Computed values

Crystal; Space group; System; Theory; Volume [Å³ per atom]
Mo2YLaN6; Pm; -; DFT-HSE06; 16.0
WVNbTi; F-43m; -; AM05; 15.6
Ba3CaSe4; Cmmm; -; DFT-PBEsol; 32.8
Al2Ta3ZrC2; P3m1; -; r2SCAN+rVV10; 14.9
AlGa2InSb4; P-42m; +1% biaxial strain in the (001) plane; optB88-vdW; 32.3
CdHg3Te4; Amm2; -; SCAN+rVV10; 35.9
Ti3Nb2AlRu6; C2/m; -; PET-OMat-S (machine-learned potential); 15.0
Y3LaO6; R3; -; SevenNet-0 (machine-learned potential); 15.6
CdPt3; R-3m; -; PET-OMAD-S (machine-learned potential); 15.7
Si4GeC3; P-43m; -1.6% biaxial strain in the (001) plane; r2SCAN+D3(BJ); 12.3
Al3InSb2As2; Cm; +1.6% biaxial strain in the (010) plane; DFT-r2SCAN; 28.0
Ti2NbZrN4; Pmm2; -; DFT-r2SCAN; 10.4